{"compound": "clean Ru(0001) surface", "system": "reaction RuCp2 → C10H9Ru* + H* (by C-H scission; RuCp2 = bis(cyclopentadienyl)ruthenium) at a full inhibitor layer of aniline (bound by aniline → C6H6N* + ½ H2; 1.9 per nm²), less one molecule per cell,, surface cell area 1.57 nm²", "method": "r²SCAN+rVV10", "remark": "not checked against measurements", "energy of the transition state with respect to the separated reactants [eV]": -1.60, "reaction barrier from the adsorbed state [eV]": 0.80, "E_TS(inhibited) − E_TS(uninhibited), each at its best site [eV]": 0.48, "reaction energy with the products still adsorbed, referenced to the separated reactants [eV]": -2.16}
{"compound": "a-Al2O3 (7.2 OH/nm²)", "system": "reaction O-[C3H9Si]* + MoO2Cl2 → O-MoO2Cl* + [C3H9Si]Cl at a full inhibitor layer of chlorotrimethylsilane (bound by SiMe3Cl + H* → SiC3H9* + HCl; 2.7 per nm²), less one molecule per cell,, surface cell area 1.11 nm²", "method": "HSE06-D3(BJ)//r²SCAN+rVV10", "remark": "not checked against measurements; one patch of a glass that a learned potential made; the slab has a lower form", "energy of the transition state with respect to the separated reactants [eV]": 0.09, "reaction barrier from the adsorbed state [eV]": 1.30, "reaction energy with the products still adsorbed, referenced to the separated reactants [eV]": -0.83, "reaction energy between isolated reactants and isolated products [eV]": -0.23}
{"compound": "clean Mo(110) surface", "system": "reaction C6H17N2Si* + H2 → SiMe2(NMe2)2 + H* at a full inhibitor layer of bis(dimethylamino)dimethylsilane (bound by SiMe2(NMe2)2 → SiC6H17N2* + ½ H2; 2.0 per nm²), surface cell area 1.54 nm²", "method": "r²SCAN+rVV10", "remark": "this method missed its lab check on layers' densities and losses; a barrierless path may exist; a higher saddle may lie on the way", "energy of the transition state with respect to the separated reactants [eV]": -0.14, "largest barrier from any local minimum along the path [eV]": 1.20}
{"compound": "a-HfO2 (6.7 OH/nm²)", "system": "reaction [C4H9O3P]H* + Hf(MeCp)2Me(OMe) → [C4H9O3P]Hf(MeCp)2(OMe)* + CH4 (Hf(MeCp)2Me(OMe) = methoxo(methyl)bis(methylcyclopentadienyl)hafnium) at a full inhibitor layer of butylphosphonic acid (bound by BuPO3H2 + OH* → PC4H10O3* + H2O; 3.3 per nm²), less one molecule per cell,, surface cell area 1.19 nm²", "method": "ωB97M-V//r²SCAN+rVV10", "remark": "not checked against measurements; an unconfirmed saddle; one patch of a glass that a learned potential made", "energy of the transition state with respect to the separated reactants [eV]": -0.19, "reaction barrier from the adsorbed state [eV]": 1.05}
{"compound": "amorphous SiO2 with 4.1 OH per nm²", "system": "reaction [C2HN3]H* + RuO4 → [C2HN3]ORuO2(OH)* at a full inhibitor layer of 1,2,4-triazole (bound by triazole + OH* → C2H2N3* + H2O; 3.4 per nm²), 1.45 nm² cell", "method": "optB88-vdW//r²SCAN+rVV10", "remark": "not checked against measurements; one patch of a glass that a learned potential made; the slab has a lower form", "energy of the transition state with respect to the separated reactants [eV]": 0.59, "reaction barrier from the adsorbed state [eV]": 1.13, "reaction energy with the products still adsorbed, referenced to the separated reactants [eV]": -1.36}
{"compound": "clean TiSi2(001) with the C54 structure", "system": "reaction HfCp(NMe2)3 → Hf(NMe2)3* + C5H5* (HfCp(NMe2)3 = (cyclopentadienyl)tris(dimethylamido)hafnium), surface cell area 1.57 nm²", "method": "optB88-vdW//r²SCAN+rVV10", "remark": "r2SCAN+rVV10 missed its lab check on barriers; a higher saddle may lie on the way; the slab has a lower form", "energy of the transition state with respect to the separated reactants [eV]": -1.76}
{"compound": "clean W(110) surface", "system": "reaction [C6H5N]H* + HfCp2Me2 → [C6H5N]Hf(C5H5)2Me* + CH4 (HfCp2Me2 = bis(cyclopentadienyl)dimethylhafnium) at a full inhibitor layer of aniline (bound by aniline → C6H6N* + ½ H2; 2.0 per nm²), surface cell area 1.48 nm²", "method": "r²SCAN+rVV10", "remark": "not checked against measurements", "energy of the transition state with respect to the separated reactants [eV]": -0.03, "reaction barrier from the adsorbed state [eV]": 0.97, "reaction energy with the products still adsorbed, referenced to the separated reactants [eV]": -2.01, "reaction energy between isolated reactants and isolated products [eV]": -1.84}
{"compound": "clean Cu(111) surface", "system": "reaction [C4H9O3P]H* + RuO4 → [C4H9O3P]ORuO2(OH)* at a full inhibitor layer of butylphosphonic acid (bound by BuPO3H2 → PC4H10O3* + ½ H2; 5.4 per nm²), surface cell area 1.48 nm²", "method": "optB88-vdW//r²SCAN+rVV10", "remark": "not checked against measurements", "energy of the transition state with respect to the separated reactants [eV]": 0.57, "reaction energy with the products still adsorbed, referenced to the separated reactants [eV]": -1.28}
{"compound": "NH2/NH-terminated amorphous Si3N4 (4.3 NH2/nm², 4.3 NH/nm²)", "system": "reaction N-H* + PCl3 → N-PCl2* + HCl, surface cell area 1.16 nm²", "method": "rev-vdW-DF2//r²SCAN+rVV10", "remark": "r2SCAN+rVV10 missed its lab check on barriers; its edge-sharing tetrahedra may be unusually reactive; one patch of a glass that a learned potential made; the slab has a lower form", "energy of the transition state with respect to the separated reactants [eV]": -0.48}
{"compound": "bare TiN(100)", "system": "reaction [C2H5O]* + Ru(dmbd)(CO)3 → [C2H5O]Ru(dmbd)(CO)2* + CO (Ru(dmbd)(CO)3 = tricarbonyl(2,3-dimethylbutadiene)ruthenium) at a full inhibitor layer of ethanol (bound by EtOH → C2H5O* + ½ H2; 6.7 per nm²), less one molecule per cell,, 1.78 nm² cell", "method": "r²SCAN+rVV10", "remark": "not checked against measurements; a higher saddle may lie on the way; an unconfirmed saddle", "energy of the transition state with respect to the separated reactants [eV]": 2.00}
{"compound": "hydroxylated monoclinic ZrO2(-111), with 4.5 bridging OH per nm²", "system": "reaction O-H* + MoO2Cl2 → O-MoO2Cl* + HCl, 1.33 nm² cell", "method": "rev-vdW-DF2//r²SCAN+rVV10", "remark": "r2SCAN+rVV10 missed its lab check on barriers; a higher saddle may lie on the way; the saddle covers only part of the step", "energy of the transition state with respect to the separated reactants [eV]": -1.71}
{"compound": "clean Co(0001) surface", "system": "reaction [C5H7O2]* + HfCl4 → Cl* + [C5H7O2]HfCl3* at a full inhibitor layer of acetylacetone (enol) (bound by Hacac → C5H7O2* + ½ H2; 2.7 per nm²), less one molecule per cell,, surface cell area 1.47 nm²", "method": "optB88-vdW//r²SCAN+rVV10", "remark": "not checked against measurements; a higher saddle may lie on the way; from a constrained structure, not a true saddle", "energy of the transition state with respect to the separated reactants [eV]": -2.21, "reaction barrier from the adsorbed state [eV]": -0.18}
{"compound": "methyl-terminated OSG (SiCOH) with Me/Si ≈ 0.67 (Si27C18O45H54 cell)", "system": "reaction Si-O + H2 → Si-H + H-O of one molecule with one Si-O bond, 3 typical bonds, averaged", "method": "PBE0-D3(BJ) on r²SCAN+rVV10 geometries", "remark": "barely checked against measurements; the glass is a bond-switching model; probably about 0.2 eV too low, to judge by coupled cluster on molecules", "energy of the transition state with respect to the separated reactants (free molecule and glass) [eV]": 2.66, "transition-state energy above the molecule's lowest state beside the bond [eV]": 2.76}
{"compound": "amorphous Si40O40N18C10H14 cell representing SiOCN with 11 at.% H", "system": "reaction Si-O + NH3 → Si-NH2 + H-O of one molecule with one Si-O bond, for one representative 1.62 Å Si–O bond, attacked Si coordinated by 3 O and 1 N, leaving O by 2 Si, Si–O–Si angle 120°", "method": "r²SCAN on r²SCAN+rVV10 geometries", "remark": "barely checked against measurements; the glass is a bond-switching model; probably about 0.2 eV too low, to judge by coupled cluster on molecules; the attacked bond doesn't fully break", "energy of the transition state with respect to the separated reactants (free molecule and glass) [eV]": 2.75, "transition-state energy above the molecule's lowest state beside the bond [eV]": 3.14}
{"compound": "a-Ta2O5 (4.7 OH/nm²)", "system": "reaction [C4H9S]* + Ru(tmm)(CO)3 → [C4H9S]Ru(tmm)(CO)2* + CO (Ru(tmm)(CO)3 = tricarbonyl(trimethylenemethane)ruthenium) at a full inhibitor layer of butanethiol (bound by BuSH + OH* → C4H9S* + H2O; 3.1 per nm²), less one molecule per cell,, surface cell area 1.27 nm²", "method": "rev-vdW-DF2//r²SCAN+rVV10", "remark": "not checked against measurements; an unconfirmed saddle; one patch of a glass that a learned potential made; the slab has a lower form", "energy of the transition state with respect to the separated reactants [eV]": 1.17, "reaction barrier from the adsorbed state [eV]": 2.07}
{"compound": "phosphorus-doped oxide (PSG) with 1 P per 8 Si (Si32P4O74 cell)", "system": "reaction P=O + HF → P(F)-OH of one molecule with one P=O bond, one site chosen for a low-lying TS, bond length 1.46 Å, attacked P neighbors: 4 O, double-bond O neighbors: 1 P", "method": "rev-vdW-DF2 on r²SCAN+rVV10 geometries", "remark": "barely checked against measurements; the glass is a bond-switching model; other bonds change too; probably about 0.2 eV too low, to judge by coupled cluster on molecules; the highest of 2 saddles", "energy of the transition state with respect to the separated reactants (free molecule and glass) [eV]": 0.04, "transition-state energy above the molecule's lowest state beside the bond [eV]": 0.54}